Computed values

Compound & Symmetry & Functional & Mean interband ε2 from 800 to 2500 nm \\
\hline
Sn2Ga2Ba & I4/mmm, No. 139 & DFT-r2SCAN & 13 \\
Ga2Pd8Hf & C2/m, No. 12 & DFT-r2SCAN & 43 \\
AuSc2Ge & P2_1/m, No. 11 & DFT-r2SCAN & 20 \\
Ir2Ca3As4 & C2/m, No. 12 & DFT-r2SCAN & 24 \\
Ga2AgY & Pnma, No. 62 & DFT-r2SCAN & 33 \\
Au3CuBa2Sb4 & P-4m2, No. 115 & r2SCAN+rVV10 & 17 \\
Sc8As3PTe4 & R-3m, No. 166 & DFT-r2SCAN & 4.7 \\
NpHgBi2O8 & Cmmm, No. 65 & DFT-r2SCAN & 4.3 \\
Co2NiPtAl4 & R-3m & DFT-r2SCAN & 12 \\
PtTa2Te6 & C2/m, No. 12 & r2SCAN+rVV10 & 10 \\
Sc4Rh2CuGa & R-3m & DFT-r2SCAN & 31 \\
AlZrSi & Cmcm, No. 63 & DFT-r2SCAN & 28 \\
Zr2CuAs & P21/m & DFT-r2SCAN & 21 \\
GaInZrMg & Pmmm, No. 47 & DFT-r2SCAN & 17 \\
Zn2Zr3Sc2 & R3m, No. 160 & DFT-r2SCAN & 45 \\
In3CrTi4 & P4/mmm, No. 123 & DFT-r2SCAN & 29 \\
Ca2Pt2Ag & C2/c & DFT-r2SCAN & 26 \\
GaBaGe & P-6m2, No. 187 & DFT-r2SCAN & 9.3 \\
Sn4Pd2Ir2La3 & Immm, No. 71 & DFT-r2SCAN & 29 \\
La5CTe4 & I4, No. 79 & r2SCAN+rVV10 & 5.7 \\
AuPd5Fe4 & P4/mmm, No. 123 & DFT-r2SCAN & 28 \\
Sc3ZnN & Cmmm & DFT-r2SCAN & 24 \\
Ga16Co3Sc4 & P4/mmm, No. 123 & DFT-r2SCAN & 37 \\
MoV2Nb & P4/mmm, No. 123 & DFT-r2SCAN & 44 \\
Mo2B3 & Cmcm, No. 63 & DFT-r2SCAN & 60 \\
Cr3TiGe2C2 & P3m1, No. 156 & DFT-r2SCAN & 31 \\
Sn2MoNb4Si & I4/mcm, No. 140 & DFT-r2SCAN & 44 \\
ZnAu5Ag2 & I4/mmm, No. 139 & DFT-r2SCAN & 30 \\
Pb2MgLi6 & P-3m1, No. 164 & DFT-r2SCAN & 19 \\
ZnBi3Ba4O12 & Im-3m, No. 229 & DFT-r2SCAN & 0.38 \\
Sc3Rh2Ir & P-3m1 & DFT-r2SCAN & 52 \\
Sc6IrIn5 & Immm & DFT-r2SCAN & 33 \\